First-principles data

the reaction CHCHCHCCCHO* → CCHCHCCCHO* + H* on Ir(211) | harmonic transition-state theory on r²SCAN+rVV10//rev-vdW-DF2 (remark: the same calculation in rev-vdW-DF2 missed its lab check on barriers) | log10 of the forward rate constant in s⁻¹ (200 °C) 9.1 | log10 of the forward rate constant in s⁻¹ (300 °C) 9.9 | log10 of the forward rate constant in s⁻¹ (400 °C) 10.4 | log10 of the backward rate constant in s⁻¹ (300 °C, per site at unit coverages) 4.3
NH3* decomposition to NH2* + H* over Mo/N-terminated β-Mo2N(001) | harmonic transition-state theory on rev-vdW-DF2 (remark: this method missed its lab check on barriers; the program warned about an electronic state) | log10 of the forward rate constant in s⁻¹ (200 °C) 2.8 | log10 of the forward rate constant in s⁻¹ (300 °C) 4.5 | log10 of the forward rate constant in s⁻¹ (400 °C) 5.7
the reaction cyclo[C(CHCH2)CCCHCH]* → cyclo[C(CHCH)CCCHCH]* + H* on Ru(10-15) | harmonic transition-state theory on rev-vdW-DF2 (remark: this method missed its lab check on barriers) | log10 of the forward rate constant in s⁻¹ (200 °C) 8.3 | log10 of the forward rate constant in s⁻¹ (300 °C) 9.0 | log10 of the forward rate constant in s⁻¹ (400 °C) 9.6 | log10 of the backward rate constant in s⁻¹ (300 °C, per site at unit coverages) 6.3
the reaction HCHO* → CH2* + O* on Si-terminated C49-TiSi2(021) (axes a < c < b) | harmonic transition-state theory on optB88-vdW//rev-vdW-DF2 (remark: the same calculation in rev-vdW-DF2 missed its lab check on barriers; the surface itself rearranges) | log10 of the forward rate constant in s⁻¹ (200 °C) 7.7 | log10 of the forward rate constant in s⁻¹ (300 °C) 8.7 | log10 of the forward rate constant in s⁻¹ (400 °C) 9.4
the reaction AlHCl2* → AlCl2* + H* on Mo(110) | harmonic transition-state theory on rev-vdW-DF2 (remark: this method missed its lab check on barriers) | log10 of the forward rate constant in s⁻¹ (200 °C) 12.6 | log10 of the forward rate constant in s⁻¹ (300 °C) 12.7 | log10 of the forward rate constant in s⁻¹ (400 °C) 12.8 | log10 of the backward rate constant in s⁻¹ (300 °C, per site at unit coverages) 10.8 | log10 of the reaction probability per collision from the gas (300 °C) 0.0
the reaction AlHCl* → AlH* + Cl* on Al/Ir-terminated IrAl(110) | harmonic transition-state theory on rev-vdW-DF2 (remark: this method missed its lab check on barriers; a bond is so stretched that an adsorbate may be little more than its pieces) | log10 of the forward rate constant in s⁻¹ (200 °C) 0.6 | log10 of the forward rate constant in s⁻¹ (300 °C) 2.6 | log10 of the forward rate constant in s⁻¹ (400 °C) 4.1
elementary step SiHCH3* + * → SiCH3* + H* on CoSi2(111) with Si termination | harmonic transition-state theory on rev-vdW-DF2 (remark: this method missed its lab check on barriers; the barrier may be too low, as DFT didn't follow the whole path) | log10 of the forward rate constant in s⁻¹ (200 °C) 4.4 | log10 of the forward rate constant in s⁻¹ (300 °C) 5.9 | log10 of the forward rate constant in s⁻¹ (400 °C) 6.9 | log10 of the backward rate constant in s⁻¹ (300 °C, per site at unit coverages) 3.7
SiH2OH* → SiH2* + OH* on W(110) | harmonic transition-state theory on r²SCAN+rVV10//rev-vdW-DF2 (remark: the same calculation in rev-vdW-DF2 missed its lab check on barriers) | log10 of the forward rate constant in s⁻¹ (200 °C) 5.0 | log10 of the forward rate constant in s⁻¹ (300 °C) 6.3 | log10 of the forward rate constant in s⁻¹ (400 °C) 7.2 | log10 of the backward rate constant in s⁻¹ (300 °C, per site at unit coverages) 4.1
hydrogen abstraction from HCOOH* by hfac* yielding HCOO* and Hhfac* on the (211) face of rhodium, Hhfac: hexafluoroacetylacetone (enol), hfac: hexafluoroacetylacetonate | harmonic transition-state theory on r²SCAN+rVV10//rev-vdW-DF2 (remark: the same calculation in rev-vdW-DF2 missed its lab check on barriers; the slab's lower magnetic state isn't used) | log10 of the forward rate constant in s⁻¹ (200 °C, per site at unit coverages) 10.5 | log10 of the forward rate constant in s⁻¹ (300 °C, per site at unit coverages) 10.8 | log10 of the forward rate constant in s⁻¹ (400 °C, per site at unit coverages) 11.0 | log10 of the backward rate constant in s⁻¹ (300 °C, per site at unit coverages) 5.5